Calculated properties

| crystal | symmetry | theory | magnetic moment [μB per atom] |
|---|---|---|---|
| trigonal Te$_2$S | P3m1, no. 156 | r2SCAN+rVV10 | 0.00 |
| rhombohedral Li$_4$O$_3$ | R3m, no. 160 | r2SCAN | 0.01 |